Sc<sub>4</sub>Cu<sub>3</sub> (space group R-3m), lattice fixed to that of Sc<sub>4</sub>Ir<sub>3</sub> by r2SCAN+SOC → mean density of states in a window of roughly ±0.2 eV centred on E<sub>F</sub> 0.810 states/eV per atom